We ran DFT (PBEsol) on the band of the Si-O stretch of O bonded to Mo and Si (mixed with the rock of CH3 bonded to N; one mode per cell) at the reacting site after the step O-H* + Mo(NtBu)2(NMe2)2 → O-Mo(NtBu)2(NMe2)* + HNMe2 on SiO2(101) (α-cristobalite, 4.9 single silanols/nm²) (lateral cell size 1.6 nm²) (remark: not checked against measurements; the product may have lower forms) and found that its IR intensity per cell with the field normal to the surface is 340 km/mol.